Computed values

When orthorhombic K<sub>2</sub>CuVS<sub>4</sub> (potassium copper vanadium sulfide) (space group Fddd, orthorhombic) is calculated with HSE06 (remark: doubtful: it includes the strain energy of another functional's geometry), the formation energy is -1.14 eV/atom.
When MoGaO4 (space group I41md) is calculated with PBEsol, the formation energy is -1.93 eV/atom.
When La2NiZnO6 (space group R-3) is calculated with LDA (remark: doubtful: it includes the strain energy of another functional's geometry), the formation energy is -2.56 eV/atom.
We ran rev-vdW-DF2 on HfZr2Tl6Ga3 (space group Fmmm) (remark: doubtful: it includes the strain energy of another functional's geometry) and found that its formation energy is 0.01 eV/atom.
We ran PET-MAD-S 1.6+D3(BJ) (machine-learned potential) on rhombohedral Po<sub>2</sub>Bi<sub>2</sub>S (space group R-3m, rhombohedral) and found that its formation energy is -0.27 eV/atom.
When Zr2NbSi2 (space group P4/mbm) is calculated with PBEsol, the formation energy is -0.93 eV/atom.
When orthorhombic Sc<sub>3</sub>CP (space group Cmcm, orthorhombic) is calculated with optPBE-vdW (remark: doubtful: it includes the strain energy of another functional's geometry), the formation energy is -0.99 eV/atom.
We ran PET-OMat-S (machine-learned potential) on rhombohedral Ga<sub>5</sub>N<sub>2</sub>PAs<sub>2</sub> (space group R3m, rhombohedral) and found that its formation energy is -0.14 eV/atom.
When Ti8C4NO3 (space group R-3m) is calculated with SevenNet-l3i5 (machine-learned potential), the formation energy is -1.65 eV/atom.
When hexagonal MgYAl intermetallic (space group P-62m, hexagonal) is calculated with PBEsol, the formation energy is -0.33 eV/atom.
When Mo2Re2S5Te2Se (space group Pm) is calculated with HSE06+D3(BJ), the formation energy is -0.58 eV/atom.
When trigonal SnNbVS<sub>6</sub> (tin niobium vanadium sulfide) (space group P3m1, trigonal) is calculated with r²SCAN+rVV10 (remark: doubtful: it includes the strain energy of another functional's geometry), the formation energy is -0.92 eV/atom.
We ran LDA on Li2WO4-IV (space group C2/c) (remark: doubtful: it includes the strain energy of another functional's geometry) and found that its formation energy is -2.53 eV/atom. Experiment gives Li2WO4 (R-3) a formation enthalpy of -1603 kJ/mol.
We ran r2SCAN on Hf2Zr2NbN5 (space group Imm2) and found that its formation energy is -1.76 eV/atom.
When orthorhombic ordered Mg<sub>0.5</sub>Zn<sub>0.5</sub>O (space group Pmmn, orthorhombic) is calculated with PBEsol, the formation energy is -2.11 eV/atom.
When Al4PN3 (space group Pm-3m) is calculated with vdW-DF3-opt2, the formation energy is -0.63 eV/atom.